DFT results

ZrGeO4 (zirconium orthogermanate) (space group P2/c)
functional: rigid-ion Morse (force field)
lowest optical phonon frequency at Γ (imaginary shown as negative): 96.89 1/cm

PbCdSeTe (space group R3m), at 2 GPa
functional: PET-OMat-S (machine-learned potential)
volume per atom: 28.2 Å³/atom